[r²SCAN] erbium manganese silicide (ErMn₂Si₂) (I4/mmm): mean interband ε2 from 800 to 2500 nm = 27